DFT results

Task: estimate the r²SCAN-D4//ωB97X-D3(BJ) result for the gas-phase dissociative ionization e⁻ + BH2(CO) → BH2 + CO⁺ + 2 e⁻ (remark: not checked against measurements).
Answer: reaction threshold energy from thermochemistry at 0 K 16.44 eV

Q: What does r²SCAN-D4//ωB97X-D3(BJ) give for the gas-phase dissociative ionization e⁻ + NiPr2 → NiPr + iPr⁺ + 2 e⁻ (parent molecule: diisopropylaminyl radical) (remark: not checked against measurements)?
A: The reaction threshold energy from thermochemistry at 0 K is 10.27 eV.